First-principles data

According to DFT (r2SCAN), In2CuAuTe4 (space group C2, monoclinic) (remark: doubtful: the gap is so narrow that the bands may be crossed or inverted) has a calculated band gap Eg of 0.1 eV.